Calculated properties

Crystal & Space group & Case & Theory & Remark & Result \\
\hline
MoP (molybdenum phosphide) & P-6m2 & diffusion of interstitial In & PBEsol on r2SCAN geometries & not checked against measurements & E$_m$ in the (001) plane 2.26 eV; barrier to long-range 3D migration 2.91 eV; highest saddle-point energy along the In diffusion path relative to bulk In 9.98 eV; energy cost of the true interstitial over the most stable form, where it replaces a host atom on its site 2.18 eV; interstitial migration energy E$_m$ along a path that never takes a substitutional site 0.73 eV \\
anatase (TiO$_2$) & - & diffusion of interstitial Ni, path: the lowest for long-range travel, charge +2 & PBEsol & not checked against measurements & E$_{mig}$ 0.53 eV \\
HfC (hafnium carbide) & Fm-3m & diffusion of interstitial Si & PBEsol on r2SCAN geometries & not checked against measurements & barrier to long-range 3D migration 2.35 eV; highest saddle-point energy along the Si diffusion path relative to bulk Si 7.92 eV \\
W2C & P-31m & Re migration by the interstitial mechanism & RPBE on r2SCAN geometries & not checked against measurements & E$_m$ in the (001) plane 0.50 eV; barrier to long-range 3D migration 1.54 eV; highest saddle-point energy along the Re diffusion path relative to bulk Re 6.62 eV \\
diffusion of the pair of substitutional Cu and a vacancy on Ti sites along the Σ3 (111)[1-10] symmetric tilt grain boundary in rock-salt TiN & - & - & r2SCAN & not checked against measurements & migration barrier along [1-10] 3.01 eV; migration barrier along [11-2] 3.01 eV; lowest activation energy for migration along the boundary minus that in the bulk 0.10 eV; migration barrier in the easiest direction minus the bulk's, plus the segregation energy 0.29 eV \\
MoC (molybdenum carbide) & P-6m2 & vacancy-mediated migration of Ni, on Mo's site, paired with a vacancy of Mo & r2SCAN & not checked against measurements; activation energies built on it missed their lab check & E$_m$ in the (001) plane 2.71 eV; upper bound on the barrier to 3D long-range migration, E$_m$ 3.34 eV; E$_{saddle}$,max (solute hops) − E$_{min}$ (solute–vacancy pair) 1.88 eV \\
Mo$_2$C (molybdenum carbide) & Pbcn & vacancy-mediated migration of Li, on Mo's site, paired with a vacancy of Mo, axes a < c < b & optB86b-vdW on r2SCAN geometries & not checked against measurements; activation energies built on it missed their lab check & migration energy along [100] 2.91 eV; upper limit of the migration energy within the (010) plane 3.03 eV; upper bound on the barrier to 3D long-range migration, E$_m$ 3.03 eV; E$_{saddle}$,max (solute hops) − E$_{min}$ (solute–vacancy pair) 1.35 eV \\
Ti$_2$CN & I4$_1$/amd & vanadium–vacancy pair moving on the Ti sublattice, an ordered alloy & RPBE on r2SCAN geometries & not checked against measurements; activation energies built on it missed their lab check & barrier to long-range 3D migration 3.97 eV; E$_{saddle}$,max (solute hops) − E$_{min}$ (solute–vacancy pair) 3.97 eV \\
Ti$_3$SiC$_2$ & P6$_3$/mmc & vacancy-mediated migration of Ge, on Si's site, paired with a vacancy of Si & RPBE on r2SCAN geometries & not checked against measurements; activation energies built on it missed their lab check & E$_m$ in the (001) plane 0.69 eV; E$_{saddle}$,max (solute hops) − E$_{min}$ (solute–vacancy pair) 0.69 eV \\
VN (vanadium nitride) & P-6m2 & diffusion of interstitial Pt & optB86b-vdW on r2SCAN geometries & not checked against measurements & barrier to long-range 3D migration 1.16 eV; highest saddle-point energy along the Pt diffusion path relative to bulk Pt 14.83 eV \\
NbSi2 & P6222 & Hf migration by the vacancy mechanism, on Nb's site, paired with a vacancy of Nb & RPBE on r2SCAN geometries & not checked against measurements; an upper bound; activation energies built on it missed their lab check & migration energy along [001] 4.68 eV; upper bound on the barrier to 3D long-range migration, E$_m$ 4.91 eV; E$_{saddle}$,max (solute hops) − E$_{min}$ (solute–vacancy pair) 3.98 eV \\
rutile SnO2 & P42/mnm & Nb migration by the vacancy mechanism, path: the lowest for long-range travel along one line, on Sn's site, paired with a vacancy of Sn, charge -3 & PBEsol & not checked against measurements & E$_{mig}$ 3.52 eV; migration volume (positive if pressure raises the barrier) -0.2 Å³; strain derivative of the migration barrier for biaxial strain in the (001) plane (tensile positive) -25 meV/%; smallest signed change in migration barrier per unit tensile strain over all orientations, uniaxial stress along [100] -104 meV/%; maximum strain derivative of the migration barrier over orientations, uniaxial stress along [100] (tensile strain positive) 94 meV/% \\
V$_2$AlC (vanadium aluminum carbide) & P6$_3$/mmc & vacancy-mediated migration of Y, on Al's site, paired with a vacancy of Al & PBEsol on r2SCAN geometries & not checked against measurements; an upper bound; activation energies built on it missed their lab check & E$_m$ in the (001) plane 0.60 eV; E$_{saddle}$,max (solute hops) − E$_{min}$ (solute–vacancy pair) 0.01 eV \\
TiSi (titanium silicide) & Pnma & diffusion of interstitial Ir, axes b < c < a & RPBE on r2SCAN geometries & not checked against measurements & migration energy along [010] 1.59 eV; barrier to long-range 3D migration 1.59 eV; highest saddle-point energy along the Ir diffusion path relative to bulk Ir 4.45 eV \\
TaN (tantalum nitride) & P-6m2 & vacancy-mediated migration of Ir, on N's site, paired with a vacancy of N & RPBE on r2SCAN geometries & not checked against measurements; activation energies built on it missed their lab check & E$_m$ in the (001) plane 3.62 eV; upper bound on the barrier to 3D long-range migration, E$_m$ 3.97 eV; E$_{saddle}$,max (solute hops) − E$_{min}$ (solute–vacancy pair) 3.62 eV \\
ZrSi$_2$ (zirconium silicide) & Cmcm & vacancy-mediated migration of Ni, on Zr's site, paired with a vacancy of Zr, axes c < a < b & PBEsol on r2SCAN geometries & not checked against measurements; activation energies built on it missed their lab check & migration energy along [100] 3.90 eV; upper limit of the migration energy within the (010) plane 4.10 eV; upper bound on the barrier to 3D long-range migration, E$_m$ 5.43 eV; E$_{saddle}$,max (solute hops) − E$_{min}$ (solute–vacancy pair) 1.97 eV \\
WSi$_2$ (tungsten silicide) & I4/mmm & vacancy-mediated migration of Fe, on W's site, paired with a vacancy of W & optB86b-vdW on r2SCAN geometries & not checked against measurements; an upper bound; activation energies built on it missed their lab check & E$_m$ in the (001) plane 6.50 eV; upper bound on the barrier to 3D long-range migration, E$_m$ 7.21 eV; E$_{saddle}$,max (solute hops) − E$_{min}$ (solute–vacancy pair) 5.26 eV \\
NiSi2 & Fm-3m & Ca migration by the vacancy mechanism, on Si's site, paired with a vacancy of Si & PBEsol on r2SCAN geometries & not checked against measurements; activation energies built on it missed their lab check & barrier to long-range 3D migration 1.91 eV; E$_{saddle}$,max (solute hops) − E$_{min}$ (solute–vacancy pair) 1.91 eV \\
Mo3Al & Pm-3n & Zn migration by the vacancy mechanism, on Mo's site, paired with a vacancy of Mo & optB86b-vdW on r2SCAN geometries & not checked against measurements; an upper bound; activation energies built on it missed their lab check & barrier to long-range 3D migration 3.30 eV; E$_{saddle}$,max (solute hops) − E$_{min}$ (solute–vacancy pair) 1.72 eV \\
CoSi2 & Fm-3m & Rh migration by the interstitial mechanism & RPBE on r2SCAN geometries & not checked against measurements & barrier to long-range 3D migration 2.39 eV; highest saddle-point energy along the Rh diffusion path relative to bulk Rh 1.71 eV \\
diffusion of the pair of substitutional Al and a vacancy on Si sites along the (113) twin boundary in C54 TiSi2 & - & with a the shortest axis and c the longest & RPBE & not checked against measurements; may depend on the cell's width & migration barrier along [1-10] 1.21 eV; migration barrier in the plane, perpendicular to [1-10] 2.16 eV; lowest activation energy for migration along the boundary minus that in the bulk 0.50 eV; migration barrier in the easiest direction minus the bulk's, plus the segregation energy -1.79 eV \\
Mo$_3$Si (molybdenum silicide) & Pm-3n & vacancy-mediated migration of Ti, on Mo's site, paired with a vacancy of Mo & RPBE on r2SCAN geometries & not checked against measurements; activation energies built on it missed their lab check & barrier to long-range 3D migration 2.95 eV; E$_{saddle}$,max (solute hops) − E$_{min}$ (solute–vacancy pair) 2.79 eV \\
cubic BAs & F-43m & Co migration by the interstitial mechanism, path: the lowest for long-range travel, charge 0 & DD-r2SCAN & not checked against measurements & E$_{mig}$ 1.40 eV; migration volume (positive if pressure raises the barrier) 4.0 Å³; strain derivative of the migration barrier for biaxial strain in the (001) plane (tensile positive), minimum over orientations -68 meV/%; strain derivative of the migration barrier for biaxial strain in the (001) plane (tensile positive), maximum over orientations -50 meV/%; smallest signed change in migration barrier per unit tensile strain over all orientations, uniaxial stress along [110] -59 meV/%; maximum strain derivative of the migration barrier over orientations, uniaxial stress along [110] (tensile strain positive) 9 meV/% \\
diffusion of the Co vacancy along the coincidence interface of B20 CoSi(001) with Ti(0001) & - & matched at 6:15 surface cells, rotated by 0°, Ti strained by 3.4% and -0.5% & RPBE & the same calculation in r2SCAN missed its lab check; an idealized interface; metastable, as the host can rebuild around the defect; not relaxed in its magnetic state; the interface was relaxed in a higher electronic state & migration barrier along [100] 2.37 eV; migration barrier along [010] 2.62 eV \\
θ-Al2O3 & C2/m & C migration by the interstitial mechanism, path: the lowest for long-range travel along one line, charge -2 & HSE06 & not checked against measurements & E$_{mig}$ 1.47 eV; migration volume (positive if pressure raises the barrier) -4.0 Å³; strain derivative of the migration barrier for biaxial strain in the (001) plane (tensile positive) 129 meV/%; slope of the hopping barrier versus tensile strain for uniaxial loading along [100] 118 meV/% \\
TiAl$_3$ intermetallic & I4/mmm & vacancy-mediated migration of K, on Al's site, paired with a vacancy of Al & RPBE on r2SCAN geometries & not checked against measurements; activation energies built on it missed their lab check & E$_m$ in the (001) plane 1.57 eV; upper bound on the barrier to 3D long-range migration, E$_m$ 2.21 eV; E$_{saddle}$,max (solute hops) − E$_{min}$ (solute–vacancy pair) 1.57 eV \\
rock-salt TaC & Fm-3m & W migration by the vacancy mechanism, path: the lowest for long-range travel, on Ta's site, paired with a vacancy of Ta & PBEsol & not checked against measurements & E$_{mig}$ 5.28 eV \\
W & Pm-3n & Sb migration by the vacancy mechanism, on W's site, paired with a vacancy of W & optB86b-vdW on r2SCAN geometries & not checked against measurements & barrier to long-range 3D migration 3.46 eV; E$_{saddle}$,max (solute hops) − E$_{min}$ (solute–vacancy pair) 1.33 eV; solute–vacancy binding enthalpy at 0 K (positive when the pair is bound) 1.19 eV \\
fcc Ni & - & vanadium–vacancy pair moving on the Ni sublattice, path: the lowest for long-range travel & PBEsol & - & E$_{mig}$ 1.16 eV \\
TaSi$_2$ (tantalum silicide) & P6$_2$22 & vacancy-mediated migration of Be, on Si's site, paired with a vacancy of Si & PBEsol on r2SCAN geometries & not checked against measurements; activation energies built on it missed their lab check & E$_m$ in the (001) plane 0.91 eV; upper bound on the barrier to 3D long-range migration, E$_m$ 1.21 eV; E$_{saddle}$,max (solute hops) − E$_{min}$ (solute–vacancy pair) 0.87 eV \\
diffusion of the pair of substitutional Al and a vacancy on Hf sites in bulk monoclinic HfO2 & - & charge -5 & DD-PBE0 & the same calculation in r2SCAN missed its lab check; no finite-size charge correction & E$_{mig}$ 3.25 eV \\
V surface vacancy of Si-terminated VSi$_2$(10-12) in the C40 structure & - & ideal cut, lowest-energy termination & RPBE & the same calculation in r2SCAN missed its lab check on pure metals' adatoms; its lowest form is Si vacancy plus Si on V's site; a lower path may exist; uses lower magnetic states in which it wasn't relaxed; this ideal face wouldn't be stable in equilibrium & migration barrier along [010] 3.20 eV; activation energy Q for [010] diffusion, formation plus migration, at exact stoichiometry and 300 °C 4.19 eV; E$_m$ along [010] (from the lowest metastable state on the path) 2.88 eV; migration energy barrier transverse to [010] 3.19 eV; Q$_⊥$ (E$_f$ + E$_m$) for diffusion perpendicular to [010], stoichiometric crystal at 300 °C 4.18 eV; hopping barrier across [010] measured from the deepest metastable state on the hop path 2.80 eV \\